Simulation summary

DFT (PBE) predicts that KAlS2 [I-42d] has an average volume per atom of 25.9 A^3/atom.